Calculated properties

| Compound | Symmetry | Method | Result |
|---|---|---|---|
| Nb2SiS | P-6m2 | DFT (PBEsol) | incompressibility 185 GPa |
| MgAl3ON3 | Pmn21 | hybrid DFT (HSE06) | formation enthalpy -1.70 eV atom⁻¹ |